Relaxed structures from a DFT study of HCOO adsorbed on Ru(0001) precovered with 1.9 chd per nm²

They can include metastable forms and reference structures, such as a clean host or a free molecule. Learned potentials proposed many of the starting structures, and made any amorphous part.

A slab (C19H25O2Ru100), relaxed in rev-vdW-DF2 with the first 50 atoms held:
146
Lattice="13.5531 0 0 -6.7765 11.7373 0 0 0 22.5" pbc="T T F"
Ru 0 1.565 6
Ru 2.711 1.565 6
Ru 5.421 1.565 6
Ru 8.132 1.565 6
Ru 10.842 1.565 6
Ru -1.355 3.912 6
Ru 1.355 3.912 6
Ru 4.066 3.912 6
Ru 6.777 3.912 6
Ru 9.487 3.912 6
Ru -2.711 6.26 6
Ru 0 6.26 6
Ru 2.711 6.26 6
Ru 5.421 6.26 6
Ru 8.132 6.26 6
Ru -4.066 8.607 6
Ru -1.355 8.607 6
Ru 1.355 8.607 6
Ru 4.066 8.607 6
Ru 6.776 8.607 6
Ru -5.421 10.955 6
Ru -2.711 10.955 6
Ru 0 10.955 6
Ru 2.711 10.955 6
Ru 5.421 10.955 6
Ru 1.355 0.782 8.138
Ru 4.066 0.782 8.138
Ru 6.777 0.782 8.138
Ru 9.487 0.782 8.138
Ru 12.198 0.782 8.138
Ru 0 3.13 8.138
Ru 2.711 3.13 8.138
Ru 5.421 3.13 8.138
Ru 8.132 3.13 8.138
Ru 10.843 3.13 8.138
Ru -1.355 5.477 8.138
Ru 1.355 5.477 8.138
Ru 4.066 5.477 8.138
Ru 6.777 5.477 8.138
Ru 9.487 5.477 8.138
Ru -2.711 7.825 8.138
Ru 0 7.825 8.138
Ru 2.711 7.825 8.138
Ru 5.421 7.825 8.138
Ru 8.132 7.825 8.138
Ru -4.066 10.172 8.138
Ru -1.355 10.172 8.138
Ru 1.355 10.172 8.138
Ru 4.066 10.172 8.138
Ru 6.777 10.172 8.138
Ru 4.061 8.611 10.249
Ru -0.008 1.56 10.256
Ru 2.711 1.57 10.275
Ru 5.431 1.558 10.263
Ru 8.127 1.57 10.258
Ru 10.85 1.565 10.281
Ru -1.355 3.907 10.272
Ru 1.357 3.906 10.274
Ru 4.064 3.912 10.283
Ru 6.775 3.904 10.282
Ru 9.489 3.902 10.264
Ru -2.703 6.272 10.258
Ru 0.007 6.263 10.28
Ru 2.716 6.269 10.272
Ru 5.407 6.273 10.302
Ru 8.139 6.26 10.28
Ru -4.068 8.604 10.258
Ru -1.348 8.611 10.263
Ru 1.359 8.6 10.266
Ru 6.773 8.598 10.269
Ru 5.439 10.949 10.289
Ru -5.433 10.95 10.288
Ru -2.713 10.958 10.273
Ru -0.003 10.954 10.276
Ru 2.707 10.963 10.294
Ru 1.372 0.796 12.332
Ru 4.046 0.795 12.31
Ru 6.792 0.804 12.316
Ru 9.476 0.788 12.334
Ru 12.228 0.785 12.326
Ru 0.033 3.115 12.327
Ru 2.663 3.107 12.32
Ru -1.309 5.442 12.313
Ru 1.35 5.462 12.32
Ru 6.776 5.473 12.304
Ru 9.484 5.468 12.345
Ru 2.694 7.811 12.322
Ru 8.168 7.832 12.344
Ru -4.045 10.224 12.308
Ru 1.354 10.184 12.333
Ru 4.049 10.184 12.33
Ru 5.398 3.108 12.376
Ru 10.867 3.099 12.405
Ru 8.103 3.174 12.371
Ru 4.045 5.455 12.377
Ru -2.668 7.824 12.372
Ru 0.005 7.782 12.374
Ru 5.396 7.819 12.448
Ru -1.35 10.216 12.397
Ru 6.829 10.177 12.45
H 3.811 10.368 14.213
C 7.155 8.849 14.349
H 9.447 1.162 14.42
C 8.2 3.971 14.412
C 9.344 4.928 14.431
C -2.016 8.027 14.445
H 1.094 10.143 14.36
O 5.147 3.204 14.494
C 10.651 4.303 14.478
O 4.131 5.234 14.504
C -0.588 7.586 14.468
C 6.084 7.862 14.504
C 4.723 8.3 14.549
H 8.196 8.48 14.5
C -2.198 9.467 14.481
C 10.817 2.883 14.59
H 7.253 4.495 14.646
C 6.888 10.243 14.624
C -1.099 10.383 14.574
H -2.034 4.939 14.704
H -0.499 6.521 14.738
H -3.204 9.857 14.701
H 11.821 2.563 14.892
H 6.348 6.865 14.867
H 4.003 7.548 14.887
H -5.803 10.851 14.922
H -1.37 11.406 14.861
H 9.234 5.87 14.989
H -2.756 7.438 15.011
C 4.411 9.729 14.956
C 9.683 2.022 15.12
C 4.615 4.203 15.059
C 0.248 9.909 15.085
H 7.518 2.129 15.364
C 8.391 2.8 15.386
H 1.318 8.045 15.414
C 0.281 8.419 15.412
C 5.628 10.539 15.409
H 5.4 11.617 15.367
H 3.657 9.696 15.766
H 10.016 1.508 16.042
H 0.537 10.513 15.967
H 4.564 4.173 16.165
H 8.45 3.224 16.412
H -0.113 8.285 16.442
H 5.828 10.298 16.474

A slab (C19H25O2Ru100), relaxed in rev-vdW-DF2 with the first 50 atoms held:
146
Lattice="13.5531 0 0 -6.7765 11.7373 0 0 0 22.5" pbc="T T F"
Ru 0 1.565 6
Ru 2.711 1.565 6
Ru 5.421 1.565 6
Ru 8.132 1.565 6
Ru 10.842 1.565 6
Ru -1.355 3.912 6
Ru 1.355 3.912 6
Ru 4.066 3.912 6
Ru 6.777 3.912 6
Ru 9.487 3.912 6
Ru -2.711 6.26 6
Ru 0 6.26 6
Ru 2.711 6.26 6
Ru 5.421 6.26 6
Ru 8.132 6.26 6
Ru -4.066 8.607 6
Ru -1.355 8.607 6
Ru 1.355 8.607 6
Ru 4.066 8.607 6
Ru 6.776 8.607 6
Ru -5.421 10.955 6
Ru -2.711 10.955 6
Ru 0 10.955 6
Ru 2.711 10.955 6
Ru 5.421 10.955 6
Ru 1.355 0.782 8.138
Ru 4.066 0.782 8.138
Ru 6.777 0.782 8.138
Ru 9.487 0.782 8.138
Ru 12.198 0.782 8.138
Ru 0 3.13 8.138
Ru 2.711 3.13 8.138
Ru 5.421 3.13 8.138
Ru 8.132 3.13 8.138
Ru 10.843 3.13 8.138
Ru -1.355 5.477 8.138
Ru 1.355 5.477 8.138
Ru 4.066 5.477 8.138
Ru 6.777 5.477 8.138
Ru 9.487 5.477 8.138
Ru -2.711 7.825 8.138
Ru 0 7.825 8.138
Ru 2.711 7.825 8.138
Ru 5.421 7.825 8.138
Ru 8.132 7.825 8.138
Ru -4.066 10.172 8.138
Ru -1.355 10.172 8.138
Ru 1.355 10.172 8.138
Ru 4.066 10.172 8.138
Ru 6.777 10.172 8.138
Ru 6.781 8.619 10.245
Ru 0 1.573 10.292
Ru 2.715 1.554 10.279
Ru 5.411 1.561 10.28
Ru 8.13 1.564 10.283
Ru 10.838 1.569 10.274
Ru -1.355 3.921 10.283
Ru 1.342 3.919 10.273
Ru 4.071 3.914 10.277
Ru 6.771 3.92 10.278
Ru 9.492 3.92 10.264
Ru 0.001 6.249 10.261
Ru 8.119 6.245 10.287
Ru -2.717 6.255 10.254
Ru 2.708 6.265 10.276
Ru 5.418 6.268 10.261
Ru -4.06 8.612 10.282
Ru -1.334 8.597 10.278
Ru 1.352 8.602 10.276
Ru 4.078 8.608 10.285
Ru -2.712 10.948 10.257
Ru -5.415 10.965 10.264
Ru -0.004 10.953 10.256
Ru 2.711 10.958 10.271
Ru 5.426 10.961 10.274
Ru 6.793 0.779 12.326
Ru 9.434 0.814 12.32
Ru -0.033 3.13 12.316
Ru 5.449 3.087 12.315
Ru 8.138 3.113 12.328
Ru 10.81 3.125 12.324
Ru 2.726 3.157 12.321
Ru 9.49 5.44 12.319
Ru 1.401 5.493 12.343
Ru 4.057 5.46 12.344
Ru -2.713 7.832 12.314
Ru 8.143 7.848 12.314
Ru 2.724 7.862 12.301
Ru -4.052 10.181 12.336
Ru -1.306 10.17 12.31
Ru 1.345 10.194 12.318
Ru 6.801 10.158 12.299
Ru 1.343 0.847 12.442
Ru 4.091 0.761 12.435
Ru 12.169 0.786 12.367
Ru 6.764 5.433 12.439
Ru 5.436 7.859 12.448
Ru 4.05 10.195 12.359
Ru -1.4 5.457 12.488
Ru 0.051 7.834 12.455
H 2.727 3.459 14.212
H 8.432 7.85 14.213
H -2.878 7.972 14.239
C 5.389 5.858 14.33
C 0.434 6.504 14.347
C -3.792 11.535 14.372
C 1.616 0.269 14.515
O 11.987 0.624 14.496
C 1.357 1.678 14.54
H 4.527 5.162 14.473
C -0.618 5.503 14.521
H 1.481 6.15 14.485
C 5.11 7.283 14.502
C 6.208 8.204 14.535
H -3.617 10.446 14.525
O 4.011 10.434 14.488
C 4.091 0.699 14.607
C 6.711 5.346 14.612
C -1.982 5.924 14.603
C 0.161 7.897 14.626
H -5.929 11.297 14.834
H 5.032 0.221 14.905
H 0.349 1.956 14.866
H 6.765 4.29 14.901
H -0.328 4.51 14.876
H 4.125 7.592 14.865
H 1.025 8.508 14.912
H 5.957 9.208 14.881
C 2.464 2.627 14.959
H -2.689 5.174 14.968
C -2.298 7.355 15.008
C 7.581 7.711 14.963
C 4.564 11.424 15.051
C 3.758 1.943 15.403
H 4.599 2.657 15.363
H 8.636 5.868 15.426
C 7.604 6.254 15.429
C -1.083 8.177 15.439
H -1.324 9.253 15.406
H 2.078 3.269 15.775
H -3.043 7.333 15.826
H 7.95 8.376 15.768
H 4.472 11.477 16.154
H 3.644 1.646 16.467
H 7.255 6.223 16.483
H -0.859 7.934 16.499

A slab (C19H25O2Ru100), relaxed in rev-vdW-DF2 with the first 50 atoms held:
146
Lattice="13.5531 0 0 -6.7765 11.7373 0 0 0 22.5" pbc="T T F"
Ru 0 1.565 6
Ru 2.711 1.565 6
Ru 5.421 1.565 6
Ru 8.132 1.565 6
Ru 10.842 1.565 6
Ru -1.355 3.912 6
Ru 1.355 3.912 6
Ru 4.066 3.912 6
Ru 6.777 3.912 6
Ru 9.487 3.912 6
Ru -2.711 6.26 6
Ru 0 6.26 6
Ru 2.711 6.26 6
Ru 5.421 6.26 6
Ru 8.132 6.26 6
Ru -4.066 8.607 6
Ru -1.355 8.607 6
Ru 1.355 8.607 6
Ru 4.066 8.607 6
Ru 6.776 8.607 6
Ru -5.421 10.955 6
Ru -2.711 10.955 6
Ru 0 10.955 6
Ru 2.711 10.955 6
Ru 5.421 10.955 6
Ru 1.355 0.782 8.138
Ru 4.066 0.782 8.138
Ru 6.777 0.782 8.138
Ru 9.487 0.782 8.138
Ru 12.198 0.782 8.138
Ru 0 3.13 8.138
Ru 2.711 3.13 8.138
Ru 5.421 3.13 8.138
Ru 8.132 3.13 8.138
Ru 10.843 3.13 8.138
Ru -1.355 5.477 8.138
Ru 1.355 5.477 8.138
Ru 4.066 5.477 8.138
Ru 6.777 5.477 8.138
Ru 9.487 5.477 8.138
Ru -2.711 7.825 8.138
Ru 0 7.825 8.138
Ru 2.711 7.825 8.138
Ru 5.421 7.825 8.138
Ru 8.132 7.825 8.138
Ru -4.066 10.172 8.138
Ru -1.355 10.172 8.138
Ru 1.355 10.172 8.138
Ru 4.066 10.172 8.138
Ru 6.777 10.172 8.138
Ru 4.07 8.611 10.25
Ru 0.008 1.564 10.272
Ru 2.719 1.563 10.264
Ru 5.428 1.565 10.29
Ru 8.13 1.566 10.265
Ru 10.847 1.572 10.287
Ru -1.358 3.904 10.262
Ru 1.359 3.902 10.275
Ru 4.063 3.91 10.299
Ru 6.764 3.91 10.262
Ru 9.498 3.912 10.261
Ru 8.127 6.247 10.28
Ru -2.721 6.261 10.276
Ru -0.002 6.265 10.283
Ru 2.708 6.27 10.285
Ru 5.407 6.259 10.286
Ru -4.067 8.61 10.263
Ru -1.363 8.603 10.256
Ru 1.346 8.606 10.264
Ru 6.774 8.613 10.279
Ru 2.711 10.944 10.282
Ru 5.422 10.948 10.27
Ru -5.429 10.953 10.263
Ru -2.709 10.96 10.272
Ru 0.011 10.953 10.287
Ru 4.099 0.781 12.327
Ru 6.764 0.784 12.322
Ru 9.512 0.76 12.319
Ru 12.196 0.768 12.334
Ru -0.003 3.146 12.322
Ru 2.677 3.127 12.319
Ru 8.161 3.116 12.347
Ru 1.328 5.427 12.316
Ru -1.357 5.467 12.334
Ru 6.773 5.521 12.312
Ru -2.699 7.833 12.317
Ru 5.427 7.817 12.325
Ru 8.116 7.807 12.314
Ru -1.357 10.173 12.335
Ru 4.099 10.177 12.328
Ru 1.35 0.808 12.394
Ru 5.405 3.126 12.386
Ru 10.834 3.072 12.384
Ru 4.057 5.469 12.38
Ru 9.497 5.495 12.396
Ru -0.004 7.769 12.382
Ru 2.684 7.831 12.368
Ru 6.787 10.106 12.388
Ru -4.085 10.157 12.363
Ru 1.345 10.193 12.396
H 12.553 0.626 14.41
C 10.133 2.768 14.445
C 8.715 3.236 14.436
H -1.704 5.314 14.418
H -1.024 10.057 14.387
C -4.648 10.287 14.447
O 5.301 3.318 14.511
C 8.55 4.672 14.464
O 4.155 5.281 14.508
C 0.652 7.482 14.454
C 2.076 7.926 14.453
C 2.266 9.356 14.495
C 7.485 9.823 14.455
C -4.479 11.724 14.478
C 1.185 0.886 14.579
C 9.664 5.573 14.574
C 1.168 10.278 14.578
H 3.305 0.384 14.687
H 10.187 1.691 14.699
H 7.544 5.071 14.673
H 0.582 6.408 14.71
H 7.425 8.748 14.708
H 3.276 9.738 14.707
H 1.446 1.91 14.871
H 9.398 6.593 14.877
H 2.834 7.302 14.947
H 1.447 11.293 14.886
H 7.945 2.649 14.956
H -3.893 9.696 14.986
C -0.147 0.392 15.119
C 4.73 4.302 15.069
C -2.561 5.074 15.119
C -0.178 9.805 15.102
H -1.506 3.2 15.41
C 11.01 3.573 15.413
H -1.264 7.948 15.391
C -0.222 8.307 15.404
H 5.581 10.252 15.436
C 6.615 10.632 15.424
H -0.413 0.972 16.022
H -2.3 5.645 16.03
H -0.448 10.392 16
H 4.735 4.307 16.177
H 10.61 3.418 16.437
H 0.162 8.152 16.435
H 7.025 10.485 16.445

A slab (C19H25O2Ru100), relaxed in rev-vdW-DF2 with the first 50 atoms held:
146
Lattice="13.5531 0 0 -6.7765 11.7373 0 0 0 22.5" pbc="T T F"
Ru 0 1.565 6
Ru 2.711 1.565 6
Ru 5.421 1.565 6
Ru 8.132 1.565 6
Ru 10.842 1.565 6
Ru -1.355 3.912 6
Ru 1.355 3.912 6
Ru 4.066 3.912 6
Ru 6.777 3.912 6
Ru 9.487 3.912 6
Ru -2.711 6.26 6
Ru 0 6.26 6
Ru 2.711 6.26 6
Ru 5.421 6.26 6
Ru 8.132 6.26 6
Ru -4.066 8.607 6
Ru -1.355 8.607 6
Ru 1.355 8.607 6
Ru 4.066 8.607 6
Ru 6.776 8.607 6
Ru -5.421 10.955 6
Ru -2.711 10.955 6
Ru 0 10.955 6
Ru 2.711 10.955 6
Ru 5.421 10.955 6
Ru 1.355 0.782 8.138
Ru 4.066 0.782 8.138
Ru 6.777 0.782 8.138
Ru 9.487 0.782 8.138
Ru 12.198 0.782 8.138
Ru 0 3.13 8.138
Ru 2.711 3.13 8.138
Ru 5.421 3.13 8.138
Ru 8.132 3.13 8.138
Ru 10.843 3.13 8.138
Ru -1.355 5.477 8.138
Ru 1.355 5.477 8.138
Ru 4.066 5.477 8.138
Ru 6.777 5.477 8.138
Ru 9.487 5.477 8.138
Ru -2.711 7.825 8.138
Ru 0 7.825 8.138
Ru 2.711 7.825 8.138
Ru 5.421 7.825 8.138
Ru 8.132 7.825 8.138
Ru -4.066 10.172 8.138
Ru -1.355 10.172 8.138
Ru 1.355 10.172 8.138
Ru 4.066 10.172 8.138
Ru 6.777 10.172 8.138
Ru -1.361 8.61 10.248
Ru -0.014 1.575 10.273
Ru 2.717 1.568 10.276
Ru 5.42 1.575 10.284
Ru 8.136 1.572 10.259
Ru 10.841 1.573 10.283
Ru -1.353 3.903 10.261
Ru 1.356 3.913 10.272
Ru 4.06 3.921 10.258
Ru 6.759 3.905 10.289
Ru 9.481 3.91 10.254
Ru -2.691 6.249 10.279
Ru -0.007 6.258 10.285
Ru 2.723 6.261 10.274
Ru 5.421 6.269 10.252
Ru 8.134 6.266 10.284
Ru -4.069 8.601 10.259
Ru 1.353 8.619 10.277
Ru 4.074 8.617 10.255
Ru 6.784 8.617 10.263
Ru -5.417 10.945 10.279
Ru -2.717 10.948 10.285
Ru -0.002 10.951 10.285
Ru 2.703 10.957 10.289
Ru 5.425 10.96 10.29
Ru 4.097 0.739 12.315
Ru 1.375 0.813 12.32
Ru 6.776 0.78 12.323
Ru 9.463 0.811 12.314
Ru 12.172 0.784 12.313
Ru 0.045 3.147 12.345
Ru 2.708 3.115 12.341
Ru 8.132 3.102 12.32
Ru 1.384 5.533 12.302
Ru 6.781 5.507 12.317
Ru 9.479 5.487 12.316
Ru -2.664 7.825 12.312
Ru 0.009 7.831 12.323
Ru 2.702 7.807 12.299
Ru 5.417 7.823 12.302
Ru 8.149 7.831 12.339
Ru -1.351 10.165 12.327
Ru 5.412 3.092 12.446
Ru -1.304 5.491 12.446
Ru -4.038 10.151 12.431
Ru 1.348 10.178 12.389
Ru 4.04 10.174 12.37
Ru 6.764 10.236 12.444
Ru 10.799 3.11 12.493
Ru 4.067 5.539 12.484
H 1.392 1.119 14.209
H 6.976 5.625 14.241
H 9.317 5.64 14.244
C 4.06 3.458 14.338
C -0.92 4.17 14.336
C -5.181 9.191 14.373
H 3.235 2.725 14.488
C 11.58 3.171 14.522
H 0.129 3.815 14.47
C 3.714 4.868 14.516
H 8.534 8.099 14.523
C 7.011 9.679 14.521
O 3.833 10.125 14.502
O 1.562 10.16 14.515
C 6.775 11.092 14.535
C 5.406 3.009 14.62
C 10.218 3.594 14.607
C -1.189 5.563 14.614
C 4.752 5.851 14.592
C -4.061 10.076 14.603
H 6.226 8.987 14.842
H 5.51 1.957 14.911
H 11.872 2.18 14.882
H 2.706 5.107 14.868
H -0.323 6.174 14.894
H -3.127 9.584 14.902
H 5.77 11.387 14.855
C 1.118 0.29 14.955
H 9.509 2.847 14.975
C 9.904 5.026 15.009
C 6.151 5.42 15.003
H 4.448 6.837 14.957
C 2.696 10.13 15.067
H 3.252 0.289 15.363
H 7.304 3.63 15.43
C 6.253 3.957 15.441
C -2.43 5.849 15.431
H -2.67 6.925 15.393
C -4.375 11.325 15.401
H 0.738 0.937 15.77
H 9.166 5.007 15.833
H 6.496 6.083 15.819
H 2.704 10.104 16.175
H 5.912 3.889 16.496
H -2.203 5.612 16.491
H -4.496 11.029 16.464
